First-principles data

Within r2SCANh, Cu₂HgSnS₄ (I4̄2m) is found to have a volume of 21 Å³/atom.
Within r²SCAN, La3Ni3Si7 (Amm2) is found to have a density of 5.75 g/cm³, an energy above competing phases of -3 meV/atom, a cohesive energy of 5.27 eV/atom and a states at Fermi level of 0.29 per eV per atom.
Within r²SCAN, the (010) surface of MgHf2N3 (Pnma) is found to have an adsorption energy of F by r2SCAN of -2.541 eV.
Within HSE, Ca₃Al₂P₄ (C2/c) is found to have a calculated least direct gap of 1.93 eV.
Nd₃Cu₄Sn₄ (Immm) was studied in r²SCAN, where its bulk modulus equals 84 GPa.
Within r2SCAN+U, a (100)-oriented surface of Mg₂MnNb₂O₈ (C2/c) is found to have a surface energy of 1.1 J/m2.
Within r²SCAN, Sr₃Si₂ (P4₃2₁2) is found to have a bulk modulus of 39 GPa.
LiSc₂Rh₃ (P4/mmm) was studied in r²SCAN, where its energy of formation equals -0.8 eV/atom.
BaCu₂GeS₄ (P3₁21) was studied in r²SCAN (remark: no self-trapped carrier was found), where its hole self-trapping energy equals 0.00 eV.
Rb2Pb2O3 (I213) was studied in HSE, where its calculated least direct gap equals 2.51 eV.
Within derived from HSE06, and from the study of doping limits (r2SCAN+rVV10, against HSE06's band edges), Cu₂BeGeTe₄ (I4̄) is found to have a span between the two doping limits of 0.63 eV.
Zr₄ZnGa₁₀Al (P4mm) was studied in GGA-PBEsol, where its bulk modulus equals 109 GPa.